Computed values

As2Se3 in the amorphous state, one He atom, energetically preferred site in one glass model, centered 3.1 Å from the nearest atom of the unperturbed network, closest approach He–As at 3.20 Å by PBE0-D3(BJ) on r2SCAN+rVV10 geometries (remark: not checked against measurements; a learned potential made the glass) → solution energy (from the free gas, negative if bound) 0.00 eV
amorphous In2O3, reaction In-O + HCl → In-Cl + H-O of one molecule with one In-O bond, at one 2.27 Å bond picked as typical, with the attacked In bonded to 5 O, and the leaving O to 4 In at angles of 89°, 92° and 115° to the bond by r2SCAN+rVV10 (remark: this method missed its lab check on reaction energies; a learned potential made the glass; other bonds change too; the search is unsure in glasses with a metal; the molecule falls apart with no barrier) → free energy of reaction (each gas at 1 bar, 25 °C) 1.62 eV, free energy of reaction (each gas at 1 bar, 400 °C) 2.23 eV, free energy of reaction (each gas at 1 bar, 900 °C) 3.03 eV
SiC (4H polytype, (11-20) face, H-covered), reaction AlCH3(g) + H* → AlH(CH3)* (insertion in a surface bond) at a surface Si atom, A_cell = 1.07 nm² by r2SCAN+rVV10 (remark: charges from the smooth valence density) → Bader charge of the reacting Si atom at the transition state 2.00 e, Bader charge of the reacting H atom at the transition state -0.71 e, Bader charge of the reacting Al atom at the transition state 1.48 e
gas-phase formation of Rh(C2H5)3 and Zn(C2H5)Cl from Rh(C2H5)2Cl and Zn(C2H5)2 via ligand exchange by CCSD(T)//ωB97X-D3(BJ) (remark: not checked against measurements) → reaction enthalpy at 298 K -46.0 kJ/mol
MgO, Fe_Mg, charge 0, spin 2, about C2h symmetry, nucleus: O with 5 Mg at 2.10 to 2.12 Å and 1 Fe at 2.12 Å, 2.12 Å from the atom with the most spin, mean of 2 alike by DD-PBE0 on HSE06 geometries → isotropic ¹⁷O hyperfine coupling a -9.53 MHz, axial ¹⁷O hyperfine coupling b (A∥ = a + 2b) -1.63 MHz, quadrupole coupling eQVzz/h of ¹⁷O -0.74 MHz, net spin on the atom (in its Voronoi cell) 0.054 electrons
clean (10-10) surface of AlN, reaction Si2H6(g) → SiH3* + SiH3* (dissociative adsorption; SiH3 goes to the N atom and SiH3 to the Al atom) at two bonded surface atoms (bare Al and bare N), A_cell = 1.23 nm² by r2SCAN+rVV10 (remark: its k-points omit Γ, so the gap may be too wide; other bonds change too) → calculated gap of the thin slab with its surface states (at the transition state) 2.93 eV
gaseous InMe(hfac), name: (hexafluoroacetylacetonato)(methyl)indium by binary-encounter-Bethe (BEB) theory on G0W0 levels//ωB97X-D3(BJ) (remark: this method missed its lab check) → peak total electron-impact ionization cross section 25.4 Å²
h-BN (P63/mmc), Be_B-Al_B associate, at the measured lattice, charge 0, spin 1/2, about C1 symmetry, nucleus: N with 3 B at 1.43 to 1.47 Å, 2.46 Å from the atom with the most spin by HSE06 → net p spin on the atom (in its PAW sphere) 0.019 electrons
SiH3CH3* dissociation into CH3* + SiH3* on the silicon-terminated (210) surface of HfSi (b < c < a setting) by r2SCAN+rVV10//rev-vdW-DF2 (remark: the same calculation in rev-vdW-DF2 missed its lab check) → activation barrier from the adsorbed reactant 1.16 eV, energy of the transition state relative to the gas-phase reactant -0.19 eV
In-Ga-Zn oxide (amorphous, 1:3:6 metal atomic ratio), O atom (bonded to 1 Ga and 2 Zn; 2.52 Å from the defect) at interstitial H (charge -1; as a hydroxyl; nearest metals Ga at 2.3 Å, Zn at 2.3 Å, Zn at 2.6 Å, Zn at 2.7 Å and Zn at 2.8 Å) by r²SCAN (remark: such values missed their lab check; a learned potential made the glass; metals trap two of the electrons, and in HSE06 such forms are almost never as stable as charge +1) → quadrupole coupling C_Q of ¹⁷O 4.48 MHz, field-gradient asymmetry η 0.80
amorphous Ga-Zn oxide (Ga:Zn = 1:5), defect-free, quenched sample 6 by LAK ΔSCF on r2SCAN geometries (remark: such values missed their lab check; a learned potential made the glass) → change in the mean binding-energy difference O 1s less Ga 2p (relative to crystalline β-Ga2O3) -0.20 eV, change in the mean binding-energy difference O 1s less Zn 2p (relative to crystalline ZnO) -0.40 eV
OH-terminated anatase TiO2(001) with 4.7 terminal OH groups per nm², reaction O-H* + TiCp2Cl2 → O-Ti(C5H5)2Cl* + HCl (first ligand exchange), in-plane supercell area 1.28 nm² by HSE06-D3(BJ)//r2SCAN+rVV10 (remark: not checked against measurements) → adsorption energy before reaction (negative if bound) -1.11 eV, reaction energy (from the separated reactants to the separated products) -0.49 eV, reaction energy (from the separated reactants to the adsorbed products, before desorption) -0.82 eV, desorption energy of the gaseous product 0.33 eV
monoclinic ZrO2 (P21/c), La_Zr-La_Zr associate, charge -1, spin 1/2, about C1 symmetry, nucleus: Zr with 7 O at 2.05 to 2.27 Å, 2.18 Å from the atom with the most spin by r2SCAN on HSE06 geometries (remark: this charge is never the stable one; the isotropic part lacks core polarization; in a test radical the isotropic part was over 25% off the all-electron value) → axial ⁹¹Zr hyperfine coupling b (A∥ = a + 2b) 0.41 MHz
hydroxylated α-cristobalite SiO2(101) surface with a single-silanol density of 4.9 OH/nm², etch step (*O)3Si(OH) + HF(g) + NH3(g) → (*O)2SiF(OH) + *OH + NH3(g) (HF breaking the Si-O back bond, with NH3 as the proton's relay), 1.63 nm² slab cell by HSE06-D3(BJ)//r2SCAN+rVV10 (remark: r2SCAN+rVV10 missed its lab check on barriers; a barrierless path may exist; a higher saddle may lie on the way; other bonds change too; the saddle covers only a later part of the step) → activation barrier (from the adsorbed state) 1.23 eV
the aqueous cleavage of the Sn-O bond of Sn(OH)3-OZn(OH)(H2O)2 (a cluster model of an oxide of In, Ga, Zn or Sn, such as IGZO or ITO) by HF, 3 further explicit waters, etchant at 1 mol/L, a path on which the metal first binds the new group by ωB97M-V/SMD//B3LYP-D4 (remark: this method missed its lab check; includes the metal's uptake of water; the metal may hold too few waters; forms with a further bridge, which can be much lower, were left out) → electronic energy of the intermediate relative to the separated reactants (with the bond whole and a new group other than water on the metal) -205.8 kJ/mol, electronic energy of the second transition state relative to the separated reactants (Sn-O breaks) -143.9 kJ/mol, electronic energy of the product complex relative to the separated reactants -170.5 kJ/mol
ZnInGaO4 (R3m), Hf_Zn, ordered model, q = +2, n_def = 1×10²⁰ cm⁻³, without phonon-carrier scattering by PBEsol (partly with r2SCAN force constants) + T-matrix and Boltzmann transport (remark: the same calculation in r2SCAN missed its lab check on dopants that give free carriers; the defect's scattering is probably a little low; the real, disordered material conducts heat much less well) → mean phonon-defect scattering rate from the force-constant change alone (0.5 THz) 0.0093 ns⁻¹
GaF3(01-12) with one added GaF3 unit, ligand transfer F* + Hacac → acac* + HF, which hands acac to the added Ga atom (originally bonded to 6 F), 2.01 nm² cell by r2SCAN+rVV10 (remark: this method missed its lab check on barriers; a bond has opened before the start, over an unknown barrier; a higher saddle may lie on the way; the barrier may be largely the molecule's release from another site; the product has a lower form) → overall barrier (largest rise from any state to a later one, desorption included) 1.66 eV
hydroxylated monoclinic HfO2(-111) surface with terminal and bridging OH densities of 2.3 and 2.3 nm⁻², respectively, reaction O-H* + Mn(EtCp)2 → O-Mn(EtCp)* + EtCpH (first ligand exchange), in-plane supercell area 1.31 nm² by rev-vdW-DF2//r2SCAN+rVV10 (remark: r2SCAN+rVV10 missed its lab check on barriers; a lower path may exist) → overall barrier (largest rise from any state to a later one, desorption included) 0.50 eV
HfZrO4 (Cmmm), Sr_Zr by DD-RSH-CAM → highest stable charge 2 e, lowest stable charge -2 e
adsorbed Mo(C6H6)2 on bare Mo(110), non-dissociative adsorption, θ = 0.89 nm⁻² by r2SCAN+rVV10 (remark: partly dissociated, with a bond stretched by over 18%) → net Bader charge on the adsorbate -2.08 e, work function change on adsorption -1.24 eV
the reaction Ni(CH2CHCH2)2* → Ni(CH2CHCH2)(CH2CHCH)* + H* on Ni-terminated δ-Ni2Si(100) (axes b < a < c) precovered with 6.7 CH3 per nm², 1.05 nm² cell by harmonic transition-state theory on r2SCAN+rVV10//rev-vdW-DF2 (remark: the same calculation in rev-vdW-DF2 missed its lab check on clean surfaces' barriers; the surface itself rearranges; the layer rearranges into a higher form than its reference, and a lower one may exist; getting through the layer probably has a higher barrier; may be too fast, as any rise to the separated fragments isn't counted) → log10 of the forward rate constant in s⁻¹ (200 °C) 4.5, log10 of the forward rate constant in s⁻¹ (300 °C) 5.7, log10 of the forward rate constant in s⁻¹ (400 °C) 6.6, log10 of the reaction probability per collision from the gas (300 °C, if the layer doesn't block it) -6.4
cubic La2O3 (Ia-3), Ru_i by r²SCAN → Bader charge of the Ru atom (defect charge +5) 1.96 e, Bader charge of the Ru atom (defect charge +4) 1.65 e, Bader charge of the Ru atom (defect charge +3) 1.34 e, Bader charge of the Ru atom (defect charge +2) 0.93 e, Bader charge of the Ru atom (defect charge +1) 0.54 e, Bader charge of the Ru atom (defect charge 0) 0.11 e
W(110) surface with a 1/2 ML (2×1) oxygen overlayer in threefold sites, N atom (in C6H18N3Ti; bonded to 2 C and Ti; one of 2 alike) of the adsorbed product of the step Ti(NMe2)4 → Ti(NMe2)3* + NMe2*, adsorbed at an areal density of 0.88/nm² by r2SCAN on r2SCAN+rVV10 geometries (remark: the product may have lower forms) → Bader charge of N (ground state) -1.23 e, Bader charge of N (with the core hole, counting its charge) -1.18 e, adsorbate's gain of Bader electrons with the core hole (which overstates the charge transfer) 0.61
CdTe (F-43m) at a substitutional Cl doping level of 4.5×10²⁰ cm⁻³ (Te-site dopant fraction x = 3.12%), non-SOC calculation, ordered array of charge-neutral dopants, undoped r2SCAN+rVV10 cell parameters by LAK on r2SCAN geometries (remark: not checked against measurements; the Fermi level is uncertain; the sampled k-points may miss some valleys) → Fermi level above the conduction band edge 0.902 eV